{"compound": "hexagonal GaP", "method": "r2SCAN", "compression modulus [GPa]": 87, "experiment": "GaP (F-43m): bulk modulus 89.3 GPa"}
{"compound": "Ir1 Ti5", "space_group": "Cmmm, no. 65", "method": "r2SCAN", "compression modulus [GPa]": 137}
{"compound": "AgMg2GaS4", "space_group": "I-42m", "method": "r2SCAN", "compression modulus [GPa]": 63}
{"compound": "FePO4·H2O", "space_group": "C2/c, no. 15", "method": "r²SCAN+U", "compression modulus [GPa]": 74}
{"compound": "UNi5", "space_group": "F-43m", "method": "r2SCAN", "compression modulus [GPa]": 190}
{"compound": "Ni1 Pd3 S4", "space_group": "P42/m, no. 84", "method": "r2SCAN", "compression modulus [GPa]": 125}
{"compound": "C2 Hf1 Zr3", "space_group": "P-3m1, no. 164", "method": "r2SCAN", "compression modulus [GPa]": 124}
{"compound": "Ga2 Ge1 S1", "space_group": "I-42d, no. 122", "method": "r²SCAN+rVV10", "compression modulus [GPa]": 67}